First-principles data

With r²SCAN+rVV10//rev-vdW-DF2, we obtain for acac* + HCOOH* → Hacac* + HCOO* on Ru(10-15) (Hacac: acetylacetone (enol), acac: acetylacetonate) (remark: the same calculation in rev-vdW-DF2 missed its lab check; the barrier may be too low, as DFT didn't follow the whole path) a reaction barrier referenced to the separately adsorbed reactants of 0.39 eV.